Relaxed structures from a DFT study of the gas-phase silylation Sc(Me-amd)Cp2 + SiH4 → Sc(Me-amd)(SiH3)Cp + CpH; Me-amd: N,N'-dimethylacetamidinate

They can include metastable forms and fragments. Learned potentials proposed many of the starting structures.

A free molecule (9 C, 17 H, 2 N, 1 Sc and 1 Si atoms, singlet), relaxed in ωB97X-D3(BJ):
30
pbc="F F F"
Sc -0.177 0.438 0.605
C 0.94 -2.769 0.223
H 0.389 -3.614 -0.226
H 1.994 -2.84 -0.1
H 0.921 -2.906 1.313
N 0.344 -1.491 -0.101
C 0.294 -1.046 -1.359
C 0.84 -1.857 -2.505
H 0.588 -1.425 -3.479
H 1.937 -1.911 -2.418
H 0.457 -2.886 -2.458
N -0.237 0.169 -1.498
C -0.335 0.834 -2.78
H -0.989 0.292 -3.486
H 0.649 0.979 -3.26
H -0.774 1.83 -2.628
C -2.127 -0.077 1.987
H -2.484 -1.107 2.02
C -2.53 0.915 1.054
H -3.251 0.779 0.247
C -1.82 2.106 1.349
H -1.896 3.05 0.806
C -0.975 1.853 2.459
H -0.298 2.568 2.927
C -1.167 0.504 2.853
H -0.65 0 3.671
Si 2.181 1.673 1.094
H 2.702 1.472 2.492
H 2.124 3.173 0.969
H 3.35 1.294 0.226

The products' complex (14 C, 23 H, 2 N, 1 Sc and 1 Si atoms, singlet), relaxed in ωB97X-D3(BJ):
41
pbc="F F F"
Sc -0.1 0.169 -0.623
C 2.701 -0.1 -2.457
H 3.504 0.315 -1.823
H 3.137 -0.878 -3.109
H 2.351 0.712 -3.109
N 1.581 -0.596 -1.687
C 1.721 -1.566 -0.791
C 3.027 -2.265 -0.518
H 2.872 -3.342 -0.363
H 3.46 -1.852 0.407
H 3.748 -2.122 -1.331
N 0.616 -1.817 -0.083
C 0.669 -2.781 0.997
H 1.402 -2.51 1.78
H -0.315 -2.847 1.481
H 0.919 -3.795 0.639
C -0.471 1.617 -2.591
H 0.349 1.771 -3.292
C -0.755 2.413 -1.457
H -0.201 3.295 -1.134
C -1.881 1.854 -0.803
H -2.342 2.222 0.113
C -2.3 0.718 -1.543
H -3.146 0.073 -1.303
C -1.423 0.568 -2.646
H -1.461 -0.223 -3.396
C -1.765 1.06 2.826
H -1.64 0.998 3.923
C -3.211 1.032 2.415
H -3.951 1.77 2.731
C -3.427 -0.023 1.601
H -4.376 -0.301 1.138
C -2.161 -0.759 1.425
H -2.054 -1.676 0.838
C -1.184 -0.146 2.14
H -0.153 -0.477 2.267
Si 1.551 1.63 0.932
H -1.251 1.988 2.514
H 2.623 2.357 0.164
H 2.351 0.802 1.913
H 0.981 2.711 1.814
